r²SCAN+rVV10 gives a surface Si atom (bonded to 4 Ti and Si, and to Ta of the adsorbate; 0.1 Å above the adsorbate-free surface's top heavy atom) beside intact adsorbed Ta(NtBu)(NEt2)3 on bare C54-phase TiSi₂(001) (coverage = 0.64/nm2) (remark: the thin slab distorts; the surface is metastable, as it has a lower form; partly dissociated, with a bond stretched by over 18%; at best metastable, as a reacted form is lower; a bond of the surface opens) a Si-Ti bond length (min) of 2.56 Å, a longest Si–Ti bond of 3.07 Å, a Si–Si bond length of 2.59 Å and a surface–adsorbate Si–Ta bond length of 2.89 Å.